[a mean-field microkinetic model on RPBE//rev-vdW-DF2 (worse than guessing on published processes)] three-step thermal ALD of W on the W(110) surface with sequential W(C6H6)2, O2 and H2 exposures, doses: 10 Pa for 2 s then 100 Pa for 10 s then 100 Pa for 10 s, with 5 s purges (remark: this model missed its lab check; the model has no sink for the precursor's carbon, so any that stays limits growth; saturation is unsure, as dense layers rebuild the surface; no growth of W, with solid W17O47 favoured; that may be false, as this functional puts deposition too far uphill): net W growth per cycle (200 °C) = 0.00 atoms/nm², net W growth per cycle (300 °C) = 0.00 atoms/nm²